Relaxed structures from a DFT study of atomic I adsorbed on Si-terminated IrSi(011) (axes b < a < c) precovered with 8.9 I per nm²

They can include metastable forms and reference structures, such as a clean host or a free molecule. Learned potentials proposed many of the starting structures, and made any amorphous part.

A slab (I15Ir48Si48), relaxed in rev-vdW-DF2 with the first 48 atoms held:
111
Lattice="13.176 0 0 -5.5698 11.9409 0 0 0 22.5" pbc="T T F"
Si 6.923 2.416 6
Si -0.296 2.818 6
Si 2.237 5.401 6
Si 8.194 5.803 6
Si -2.449 8.386 6
Si 3.507 8.788 6
Si 6.04 11.371 6
Si -1.179 11.774 6
Ir 0.398 0.6 6.788
Ir 4.62 2.107 6.788
Ir 8.888 3.585 6.788
Ir -0.066 5.092 6.788
Ir 4.201 6.571 6.788
Ir 8.423 8.078 6.788
Ir -0.485 9.556 6.788
Ir 3.737 11.063 6.788
Ir 6.696 0.194 7.05
Ir 10.963 1.672 7.05
Ir 2.009 3.179 7.05
Ir 6.277 4.657 7.05
Ir -2.677 6.164 7.05
Ir 1.59 7.643 7.05
Ir 5.812 9.15 7.05
Ir -3.096 10.628 7.05
Si 2.703 0.961 7.837
Si 8.66 1.364 7.837
Si 11.193 3.947 7.837
Si 3.973 4.349 7.837
Si 6.506 6.932 7.837
Si -0.713 7.334 7.837
Si 1.82 9.917 7.837
Si 7.777 10.319 7.837
Si 12.434 0.724 8.916
Si 5.215 1.126 8.916
Si 7.747 3.709 8.916
Si 0.528 4.111 8.916
Si 3.061 6.694 8.916
Si 9.018 7.096 8.916
Si -1.625 9.68 8.916
Si 4.331 10.082 8.916
Ir 10.131 0.415 9.704
Ir 1.222 1.894 9.704
Ir 5.444 3.401 9.704
Ir 9.712 4.879 9.704
Ir 0.758 6.386 9.704
Ir 5.025 7.864 9.704
Ir -3.929 9.371 9.704
Ir 0.339 10.849 9.704
Ir 2.428 8.95 9.946
Ir 6.651 10.489 9.926
Ir 3.324 0.014 10.012
Ir 7.533 1.519 10.013
Ir -1.36 2.991 9.999
Ir 2.847 4.511 10.024
Ir 7.143 5.981 10.03
Ir -1.845 7.495 10.002
Si 3.493 2.306 10.741
Si 9.541 2.64 10.746
Si -1.198 5.285 10.734
Si 4.869 5.644 10.714
Si 7.279 8.299 10.705
Si 0.159 8.632 10.709
Si -4.539 11.609 10.724
Si 2.612 11.23 10.753
Si 0.098 2.011 11.832
Si 6.035 2.451 11.842
Si 8.581 4.973 11.842
Si 1.33 5.393 11.826
Si 3.889 8.015 11.845
Si -3.353 8.386 11.827
Si -0.795 10.988 11.831
Si 5.16 11.37 11.844
Ir 5.874 9.147 12.511
Ir 6.726 0.214 12.644
Ir 10.971 1.702 12.614
Ir -2.654 6.159 12.642
Ir 1.577 7.693 12.556
Ir -3.111 10.64 12.619
Ir 2.023 3.18 12.655
Ir 6.258 4.703 12.668
Ir 3.614 5.72 12.707
Ir 7.893 7.199 12.727
Ir 4.087 1.275 12.785
Ir 8.359 2.741 12.806
Ir -0.593 4.261 12.786
Ir -1.029 8.726 12.763
Ir 3.242 10.233 12.761
Ir 7.473 11.707 12.784
Si 4.248 3.578 13.641
Si -0.437 6.553 13.638
Si 5.62 6.976 13.59
Si 7.981 9.511 13.618
Si 0.993 9.845 13.591
Si 8.973 0.509 13.674
Si 1.855 0.875 13.651
Si 10.362 3.851 13.658
I 2.54 6.759 14.909
I 11.758 0.51 14.975
I 5.436 0.628 14.999
I 0.708 3.573 15.008
I 7.194 3.724 15.012
I 9.196 6.625 14.979
I -2.184 9.666 14.976
I 5.636 6.953 16.208
I 1.229 9.637 16.216
I 8.694 0.599 16.34
I 2.015 0.695 16.314
I 4.038 3.681 16.297
I 10.495 3.678 16.309
I -0.663 6.618 16.304
I 7.779 9.601 16.275

A slab (I15Ir48Si48), relaxed in rev-vdW-DF2 with the first 48 atoms held:
111
Lattice="13.176 0 0 -5.5698 11.9409 0 0 0 22.5" pbc="T T F"
Si 6.923 2.416 6
Si -0.296 2.818 6
Si 2.237 5.401 6
Si 8.194 5.803 6
Si -2.449 8.386 6
Si 3.507 8.788 6
Si 6.04 11.371 6
Si -1.179 11.774 6
Ir 0.398 0.6 6.788
Ir 4.62 2.107 6.788
Ir 8.888 3.585 6.788
Ir -0.066 5.092 6.788
Ir 4.201 6.571 6.788
Ir 8.423 8.078 6.788
Ir -0.485 9.556 6.788
Ir 3.737 11.063 6.788
Ir 6.696 0.194 7.05
Ir 10.963 1.672 7.05
Ir 2.009 3.179 7.05
Ir 6.277 4.657 7.05
Ir -2.677 6.164 7.05
Ir 1.59 7.643 7.05
Ir 5.812 9.15 7.05
Ir -3.096 10.628 7.05
Si 2.703 0.961 7.837
Si 8.66 1.364 7.837
Si 11.193 3.947 7.837
Si 3.973 4.349 7.837
Si 6.506 6.932 7.837
Si -0.713 7.334 7.837
Si 1.82 9.917 7.837
Si 7.777 10.319 7.837
Si 12.434 0.724 8.916
Si 5.215 1.126 8.916
Si 7.747 3.709 8.916
Si 0.528 4.111 8.916
Si 3.061 6.694 8.916
Si 9.018 7.096 8.916
Si -1.625 9.68 8.916
Si 4.331 10.082 8.916
Ir 10.131 0.415 9.704
Ir 1.222 1.894 9.704
Ir 5.444 3.401 9.704
Ir 9.712 4.879 9.704
Ir 0.758 6.386 9.704
Ir 5.025 7.864 9.704
Ir -3.929 9.371 9.704
Ir 0.339 10.849 9.704
Ir -1.376 2.978 9.946
Ir 2.847 4.519 9.926
Ir 3.34 0.01 10.029
Ir 7.528 1.525 10.002
Ir 7.127 5.984 10.012
Ir -1.841 7.489 10.013
Ir 2.443 8.962 9.999
Ir 6.649 10.48 10.023
Si 3.477 2.328 10.704
Si 9.532 2.661 10.708
Si 4.834 5.637 10.723
Si 7.296 8.276 10.741
Si 0.169 8.609 10.745
Si 2.605 11.256 10.733
Si -4.505 11.614 10.713
Si -1.192 5.259 10.752
Si 0.084 2.043 11.845
Si 6.018 2.415 11.827
Si 8.577 5.015 11.831
Si 1.355 5.399 11.844
Si 3.901 7.979 11.832
Si -3.339 8.419 11.842
Si -0.793 10.942 11.841
Si 5.133 11.361 11.825
Ir 2.07 3.174 12.508
Ir 6.718 0.186 12.64
Ir 10.949 1.72 12.554
Ir 6.261 4.668 12.62
Ir -2.648 6.183 12.643
Ir 1.597 7.671 12.614
Ir 4.089 1.225 12.725
Ir 5.825 9.147 12.654
Ir -3.117 10.671 12.666
Ir 7.415 11.688 12.705
Ir 8.343 2.754 12.762
Ir -0.562 4.261 12.76
Ir 3.668 5.735 12.783
Ir 7.889 7.242 12.783
Ir -1.016 8.71 12.805
Ir 3.21 10.228 12.783
Si 8.934 0.58 13.637
Si 1.816 1.004 13.589
Si 4.176 3.539 13.618
Si 10.366 3.873 13.591
Si 8.049 9.546 13.64
Si -0.4 6.476 13.674
Si 5.657 6.842 13.651
Si 0.988 9.82 13.656
I 11.908 0.779 14.907
I 5.391 0.652 14.977
I 7.188 3.693 14.976
I 2.382 6.475 14.973
I 9.238 6.596 14.998
I 4.505 9.537 15.007
I -2.181 9.692 15.011
I 1.827 0.986 16.206
I 10.606 3.663 16.214
I 8.708 0.647 16.304
I 3.976 3.628 16.273
I -0.682 6.572 16.342
I 5.818 6.662 16.314
I 1.121 9.647 16.308
I 7.839 9.65 16.296

A slab (I14Ir48Si48), relaxed in rev-vdW-DF2 with the first 48 atoms held:
110
Lattice="13.176 0 0 -5.5698 11.9409 0 0 0 22.5" pbc="T T F"
Si 6.923 2.416 6
Si -0.296 2.818 6
Si 2.237 5.401 6
Si 8.194 5.803 6
Si -2.449 8.386 6
Si 3.507 8.788 6
Si 6.04 11.371 6
Si -1.179 11.774 6
Ir 0.398 0.6 6.788
Ir 4.62 2.107 6.788
Ir 8.888 3.585 6.788
Ir -0.066 5.092 6.788
Ir 4.201 6.571 6.788
Ir 8.423 8.078 6.788
Ir -0.485 9.556 6.788
Ir 3.737 11.063 6.788
Ir 6.696 0.194 7.05
Ir 10.963 1.672 7.05
Ir 2.009 3.179 7.05
Ir 6.277 4.657 7.05
Ir -2.677 6.164 7.05
Ir 1.59 7.643 7.05
Ir 5.812 9.15 7.05
Ir -3.096 10.628 7.05
Si 2.703 0.961 7.837
Si 8.66 1.364 7.837
Si 11.193 3.947 7.837
Si 3.973 4.349 7.837
Si 6.506 6.932 7.837
Si -0.713 7.334 7.837
Si 1.82 9.917 7.837
Si 7.777 10.319 7.837
Si 12.434 0.724 8.916
Si 5.215 1.126 8.916
Si 7.747 3.709 8.916
Si 0.528 4.111 8.916
Si 3.061 6.694 8.916
Si 9.018 7.096 8.916
Si -1.625 9.68 8.916
Si 4.331 10.082 8.916
Ir 10.131 0.415 9.704
Ir 1.222 1.894 9.704
Ir 5.444 3.401 9.704
Ir 9.712 4.879 9.704
Ir 0.758 6.386 9.704
Ir 5.025 7.864 9.704
Ir -3.929 9.371 9.704
Ir 0.339 10.849 9.704
Ir -1.375 2.979 9.936
Ir 2.846 4.511 9.918
Ir 2.428 8.95 9.936
Ir 6.649 10.482 9.918
Ir 3.332 0.012 10.036
Ir 7.531 1.518 10.012
Ir 7.135 5.983 10.036
Ir -1.842 7.489 10.013
Si 3.486 2.322 10.713
Si 9.529 2.656 10.724
Si 4.838 5.643 10.714
Si 7.289 8.292 10.712
Si 0.156 8.627 10.724
Si -4.535 11.613 10.714
Si -1.195 5.256 10.76
Si 2.608 11.226 10.76
Si 6.034 2.442 11.847
Si 8.582 4.997 11.848
Si 1.353 5.376 11.812
Si -3.34 8.412 11.847
Si -0.791 10.968 11.848
Si 5.156 11.346 11.812
Si 0.101 2.05 11.855
Si 3.904 8.021 11.855
Ir 10.972 1.722 12.494
Ir 2.09 3.179 12.503
Ir 1.599 7.692 12.494
Ir 5.893 9.149 12.501
Ir 6.733 0.204 12.658
Ir 6.253 4.69 12.676
Ir 3.631 5.739 12.735
Ir -2.64 6.175 12.658
Ir -3.12 10.66 12.676
Ir 7.434 11.709 12.735
Ir 4.085 1.231 12.756
Ir 8.374 2.751 12.815
Ir -0.546 4.278 12.775
Ir 7.888 7.201 12.755
Ir -1 8.721 12.815
Ir 3.256 10.248 12.775
Si 1.786 1.015 13.601
Si 4.203 3.567 13.618
Si 10.395 3.853 13.594
Si 5.588 6.986 13.601
Si 8.005 9.537 13.618
Si 1.021 9.824 13.594
Si 8.976 0.528 13.708
Si -0.397 6.499 13.708
I 11.575 0.357 14.886
I 2.201 6.325 14.886
I 5.433 0.671 14.995
I 7.213 3.761 15.017
I 9.236 6.642 14.995
I -2.161 9.731 15.017
I 1.601 1.237 16.127
I 10.997 3.679 16.076
I 5.404 7.207 16.127
I 1.621 9.649 16.076
I 4.068 3.726 16.27
I 7.869 9.697 16.269
I 8.637 0.893 16.457
I -0.736 6.865 16.458
